Simulation summary

Q: What does PBEsol + Landauer transport give for Sc at the (221)[1-10] Σ9 STGB of bcc Mo (substitutional solute on the Mo site, 1.12 atoms nm⁻²) (remark: the same calculation in r2SCAN missed its lab check on pure metals' clean boundaries; may not be converged)?
A: The specific resistance added to the clean boundary's is -0.020 fΩ m², the specific resistance is 0.826 fΩ m², the mean electron reflection probability is 50.6 % and the Landauer conductance per area is 0.6124 ×10¹⁵ S/m².

Task: estimate the RPBE result for a single Pt atom adsorbed on Ti(0001) at a biaxial strain of −3% (remark: not checked against measurements; probably depends on the cell's size; the clean slab's structure differs between functionals).
Answer: hopping diffusion barrier in the easiest direction 0.234 eV

Task: estimate the r2SCAN on HSE06 geometries result for Hf substituting for Al in AlN (charge -1, spin 1, about Cs symmetry, nucleus: Al with 4 N at 1.81 to 1.90 Å, 3.24 Å from the atom with the most spin, mean of 2 alike) (remark: the ground state is unsure; the sign means little, as η is near 1).
Answer: quadrupole coupling eQVzz/h of ²⁷Al 3.40 MHz

Q: What does DD-PBE0 on HSE06 geometries give for Ga substituting for Si in 3C-SiC (3C polytype, charge 0, spin 1/2, about C3v symmetry, nucleus: Si with 4 C at 1.86 to 1.90 Å, 1.86 Å from the atom with the most spin, mean of 3 alike)?
A: The net spin on the atom (in its Voronoi cell) is 0.004 electrons.

Q: What does ωB97M-V//ωB97X-D3(BJ) give for the gas-phase reaction Mo(CO)5 + SiH(OSiH3)3 → MoH(Si(OSiH3)3)(CO)5 (second reactant: a molecular model of a hydride; surface modeled: silica) (remark: not checked against measurements; the saddle lies below the product; a lower saddle may exist; part of the path wasn't followed, so the barrier may be higher)?
A: The transition-state enthalpy at 298 K (relative to the separated reactants, singlet path) is -86.4 kJ/mol.

Task: estimate the ωB97X-D3(BJ) result for an intermediate of the gas-phase ligand exchange SnCl2 + Al(C2H5)3 → Sn(C2H5)Cl + Al(C2H5)2Cl (singlet, with both the old and the new bonds).
Answer: Al-Cl distance (bond that the reaction forms) 2.28 Å and Al-Cl Mayer bond order (bond that the reaction forms) 0.64

Task: estimate the r2SCAN with a full core hole result for an O atom (of a hydroxyl; neighbours Ga at 1.91 Å (which has 4 O), In at 2.08 Å (5 O); H at 0.989 Å; 0.99 Å from the defect) at interstitial H (charge +1; as a hydroxyl; nearest metals Ga at 2.4 Å, Ga at 2.5 Å, In at 2.7 Å, Ga at 2.8 Å and In at 3.5 Å) in low-density a-InGaZnO₄ (ρ = 5.53 g/cm³) (spectral broadening 1 eV, measured ZnO peak used as the energy calibration standard) (remark: such values missed their lab check; a learned potential made the glass).
Answer: onset of the O K-edge absorption (where the cross-section reaches 0.25 Mb) 533.14 eV, centroid of the O K-edge absorption (over 528 to 548 eV) 539.62 eV, peak energy of the O K-edge absorption (1st of 2 peaks) 536.4 eV and peak energy of the O K-edge absorption (2nd of 2 peaks) 539.3 eV

Task: estimate the r2SCAN molecular dynamics result for the recoil ejection of O from the surface of bare anatase TiO2(001) (kick along the outward normal to the O atom, which has 2 O-Ti bonds to the surface and lies 0.01 Å below the highest atom, 1.28 nm² cell at 0 K, one trajectory after a recoil of 10.17 eV).
Answer: magnetic moment within the O's atomic spheres (at 59.25 fs) 1.28 μB and magnetic moment within the O's atomic spheres (at 73.99 fs) 1.35 μB

Task: estimate the harmonic transition-state theory on r2SCAN+rVV10//rev-vdW-DF2 result for the reaction SiI* + H* → HI* + Si* on Si-terminated TaSi2(10-12) precovered with 7.9 Si per nm² (A = 1.53 nm²) (remark: the same calculation in rev-vdW-DF2 missed its lab check on clean surfaces' barriers; the surface itself rearranges).
Answer: log10 of the forward rate constant in s⁻¹ (200 °C, per site at unit coverages) -0.1, log10 of the forward rate constant in s⁻¹ (300 °C, per site at unit coverages) 2.4 and log10 of the forward rate constant in s⁻¹ (400 °C, per site at unit coverages) 4.1

Q: What does HSE06 give for defect complex of N_O and F near the interface of amorphous SiO₂ on amorphous InGaZnO₄ (at a depth of 1.3 Å in amorphous InGaZnO₄ from interface 1) (remark: one site in one model; includes a wider rearrangement of the stack; its depth differs with its charge; not checked against measurements)?
A: The binding energy (positive if bound) relative to a free F atom (charge 0 before and after) is 2.84 eV.

Task: estimate the rev-vdW-DF2//r2SCAN+rVV10 result for the removal of one surface atom as CoO(g) on clean CoSi₂(111) (Si-Co-Si trilayer at the surface) after uptake of 0.9 O/nm² (cell area 1.10 nm²) (remark: not checked against measurements; an upper bound).
Answer: removal energy (at the easiest site found, with any ligands taken from the surface) 7.16 eV

Task: estimate the r2SCAN ΔSCF on r2SCAN+rVV10 geometries result for a Mo atom (bonded to O and 4 Cl, and to O of the surface) of intact adsorbed MoOCl4 on (2×2)-O_fcc/Ir(111) at θ_O = 0.25 (surface concentration Γ = 0.98 nm⁻²) (remark: not checked against measurements; at best metastable, as a reacted form is lower; less sure for a transition metal in a compound).
Answer: core-level Mo 3d5/2 binding-energy shift (relative to Mo bonded to O and 4 Cl in gaseous MoOCl4, after adding the adsorbate-free surface's work function) -4.50 eV, initial-state part of the Mo 3d5/2 shift (relative to Mo bonded to O and 4 Cl in gaseous MoOCl4, after adding the adsorbate-free surface's work function) -1.07 eV and final-state (screening) part of the Mo 3d5/2 shift (relative to Mo bonded to O and 4 Cl in gaseous MoOCl4, after adding the adsorbate-free surface's work function) -3.43 eV

Q: What does B3LYP-D4/C-PCM give for the second transition state in the aqueous cleavage of the Ge-O bond of Ge(GeH3)3-OH (a cluster model of germanium) by OH⁻ (3 further explicit waters, etchant at 1 mol/L, associative path; at this point: Ge-O breaks and H transfer)?
A: The Ge-O distance (bond to the leaving group) is 2.784 Å and the magnitude of the imaginary frequency is 860 cm-1.

Q: What does DD-r2SCAN give for Ge on Si's site in Si2N2O (Cmc21) (net spin 1 μB at charge -1 and 0 μB at charge -2) (remark: one charge is never the lowest (negative U); it has rearranged away from the named sites; the same atoms are lower as another defect; one vibration describes it poorly; such values missed their lab check)?
A: The Huang Rhys factor (charge -1, from the geometry of charge -2) is 65, the effective phonon energy (charge -1, along the -1/-2 configuration coordinate) is 33 meV, the Huang Rhys factor (charge -2, from the geometry of charge -1) is 77, the effective phonon energy (charge -2, along the -1/-2 configuration coordinate) is 26 meV and the emission width at 0 K (hole capture at charge -2) is 0.52 eV.

Q: What does r2SCAN give for As on Ga's site at the Ga core of the 90° Shockley partial in GaP (F-43m) (Burgers vector 1/6⟨112⟩, line along ⟨110⟩, glide plane (111), core structure: glide set, with the double-period reconstruction, one defect per 15.4 Å of line) (remark: this method missed its lab check in Si; includes the potential of a charged line, which depends on the cell)?
A: The binding energy to the dislocation (positive if they attract, Fermi level at mid-gap, charge +2 at the core and +1 in the bulk) is 1.70 eV, the binding energy to the dislocation (positive if they attract, charge +2) is 2.19 eV and the binding energy to the dislocation (positive if they attract, charge +1) is 1.75 eV.

Q: What does r2SCAN on r2SCAN+rVV10 geometries give for a C atom (in C11H10Co2O5; bonded to 2 C and 2 Co) of the adsorbed product of the step CCTBA → CO* + C11H10Co2O5* (CCTBA dissociates at its Co-C bond) on bare α-Al₂O₃ (0001) substrate (surface concentration Γ = 0.73 nm⁻²) (remark: the product may have lower forms)?
A: The Bader charge of C (ground state) is -0.26 e, the Bader charge of C (with the core hole, counting its charge) is -1.17 e and the adsorbate's gain of Bader electrons with the core hole (which overstates the charge transfer) is 0.20.